Computed values

Compound  Symmetry  System  Functional  Remark  Result
Cu2Cd0.5Mn0.5SnS4  #121  randomly mixed alloy  DFT (r2SCAN)  -  mean magnitude of ms(Mn) inside atomic spheres 4.16 μ_B
PtSm2BaO5  #127  Vac_Ba defect  r2SCAN with HSE06 band edges  further charges may be stable  unpaired electron count at charge -1 1; unpaired electron count at charge -2 0.00
CuGa2O10Se3  #53  (001)-oriented surface, top layer O, then Se  DFT (r2SCAN)  -  outward relaxation of surface O atoms relative to the slab center -0.17 Å
V2P5O16  #13  (010)-oriented surface, top layer 2 O, then 2 O  DFT (r2SCAN)  -  work function φ 7.2 eV
Bi3AsS6  #11  (10-2)-oriented surface, top layer S, then S and BiAsS2  r2SCAN+rVV10  -  E_surf 0.3 J m-2
InGeTe3  #148  N_Te defect  hybrid DFT (HSE06)  -  (1+/1-) thermodynamic transition level above the valence band edge 0.27 eV; (1+/1-) thermodynamic transition level below the conduction band edge 0.88 eV
Ti6Rh7Al16  Fm-3m  (100) surface, ending in 4 Al over Ti and, on the other side, ending in 4 Al over Ti4Rh3  DFT (r2SCAN)  -  average surface energy of the two slab faces 2.07 J m-2; mean tensile surface stress averaged over in-plane directions 1.3 N/m
NaTa3O8  Ibam  interstitial Na  r2SCAN with HSE06 band edges  -  (1+/0) thermodynamic transition level above the valence band edge 4.22 eV; (1+/0) thermodynamic transition level below the conduction band edge 0.01 eV
B2AsP  #115  Vac_B defect  r2SCAN with HSE06 band edges  further charges may be stable  ZPL position for electron capture by a center of charge 0 0.95 eV; Franck-Condon shift dFC for capture of an electron by a center of charge 0 0.10 eV; average phonon energy for electron capture in charge state 0 55 meV; lower limit of the Huang-Rhys parameter for electron capture at q = 0 1.8; classical CC-diagram barrier to nonradiative electron trapping by a defect of charge 0 1.88 eV; luminescence band maximum for radiative capture of an electron by the defect with charge 0 0.85 eV
zinc-blende BAs  -  Mn_i migration, +1 charge state, unpaired electrons: 4  hybrid DFT (HSE06)  this method missed its lab check  ΔEm for three-dimensional migration 1.54 eV
Zn4B6O12Te  #217  (110)-oriented surface, top layer half a layer of B, then 2 O  DFT (r2SCAN)  -  E_surf 1.3 J m-2
NiAsO2  #13  (100)-oriented surface, top layer half a layer of As, then O  DFT (r2SCAN)  -  half the trace of the surface stress tensor (tensile positive) 0.6 N/m
Heusler CrRu2Ge  -  (100)-oriented surface, top layer 2 Ru, then CrGe, from the bulk band edges  DFT (r2SCAN)  -  EA 3.5 eV
Fe4Tm3Ge4  #71  (101)-oriented surface, top layer half a layer of Tm, then Tm and Ge  DFT (r2SCAN)  -  E_surf 1.8 J m-2
Ga5CoEr  #123  (001)-oriented surface, top layer ErGa, then 2 Ga  DFT (r2SCAN)  -  work function φ 3.5 eV
CdGa4As4Se  R3m  Se on As's site, site 3a at 0 0 0.05  hybrid DFT (HSE06)  -  (1+/0) thermodynamic transition level above the valence band edge 1.11 eV; (1+/0) thermodynamic transition level below the conduction band edge 0.00 eV
ZnO  -  Mg_Zn–S_O complex  hybrid DFT (HSE06)  -  metastable (2+/1+) thermodynamic transition level above the valence band edge 0.10 eV; metastable (2+/1+) thermodynamic transition level below the conduction band edge 2.43 eV; metastable (1+/0) thermodynamic transition level above the valence band edge 0.03 eV; metastable (1+/0) thermodynamic transition level below the conduction band edge 2.51 eV
Au2BaF12  #1  -  hybrid DFT (HSE06)  -  calculated monolayer bandgap Eg 4.34 eV
CoSbS  P213  (110) surface, ending in CoSbS over Co  DFT (r2SCAN)  -  work function φ 5.1 eV
Bi2TbO4Br  #123  Mg_Tb defect  r2SCAN with HSE06 band edges  further charges may be stable; 4f levels left out  (1+/1-) thermodynamic transition level above the valence band edge 0.44 eV; (1+/1-) thermodynamic transition level below the conduction band edge 1.83 eV
HfEr2S5  #62  H_i defect  DD-RSH-CAM  4f levels left out  (1+/1-) thermodynamic transition level above the valence band edge 1.59 eV; (1+/1-) thermodynamic transition level below the conduction band edge 0.58 eV
KLi2O3H3  #11  (001)-oriented surface, top layer H, then O, from the bulk band edges  r2SCAN+rVV10  -  EA -0.4 eV
Sc2MgSe4 spinel  -  Vac_Se defect  hybrid DFT (HSE06)  further charges may be stable  (2+/1+) thermodynamic transition level above the valence band edge 1.90 eV; (2+/1+) thermodynamic transition level below the conduction band edge 0.13 eV; (1+/0) thermodynamic transition level above the valence band edge 1.92 eV; (1+/0) thermodynamic transition level below the conduction band edge 0.11 eV
Ge2ON2  #36  Vac_Ge defect  r2SCAN with HSE06 band edges  further charges may be stable  unpaired electron count at charge +2 0.00; unpaired electron count at charge +1 1; unpaired electron count at charge 0 0.00; unpaired electron count at charge -2 0.00; unpaired electron count at charge -4 0.00
beta-Y2Si2O7  -  Vac_O[0] defect, site 2c at 0 0 0.5, O-rich  DFT (r2SCAN)  -  ΔEf 6.1 eV
ZnMgSrF6  #163  Er_Sr defect, in the growth that favours it most  r2SCAN with HSE06 band edges  -  energy of defect formation with the Fermi level at the gap centre 0.10 eV
Al3Ca3SbSi2O14  #150  Vac_Ca[0] defect, Ca-rich  DFT (r2SCAN)  -  net magnetic moment change Δμ 0.0 μ_B
PdGeSeS2  #12  Pd_Ge defect  r2SCAN+rVV10 with HSE06 band edges  -  unpaired electron count at charge +1 1; unpaired electron count at charge 0 0.00; unpaired electron count at charge -1 1; unpaired electron count at charge -2 0.00
2H-WSe2  P63/mmc  interstitial Al  DD-RSH-CAM  further charges may be stable  ZPL position for electron capture by a center of charge +2 1.18 eV; Franck-Condon shift dFC for capture of an electron by a center of charge +2 0.05 eV; luminescence band maximum for radiative capture of an electron by the defect with charge +2 1.13 eV; FWHM at 300 K of the luminescence from electron capture by a centre of charge +2 0.11 eV
C10H8CoN2S2  #15  (001)-oriented surface, top layer H (out of CHS), then H, C, CS (out of CHS) and C, from the bulk band edges  r2SCAN+rVV10  -  VBM depth below vacuum 5.0 eV
ErNaO2  #15  N_O defect, site 8f at 0.23 0.31 0.71, in the growth that favours it most  r2SCAN with HSE06 band edges  -  energy of defect formation with the Fermi level at the gap centre 1.47 eV
cubic Sc2O3  Ia-3  Mg on Sc's site next to a vacancy of Sc  DFT (r2SCAN)  Mg_Sc–v_Sc(-4) may not be converged  (1-/4-) thermodynamic transition level above the valence band edge 1.33 eV